Simulation summary

RuSbAs (Pmn2₁) by HSE12 -> computed electronic band gap 1.01 eV
BeCdSn2Sb3As (Cm) by PBEsol -> polycrystalline longitudinal elastic wave velocity v_l 3.842 km s⁻¹, aggregate shear-wave velocity V_S 2.103 km s⁻¹, Debye temperature from elastic constants 227.1 K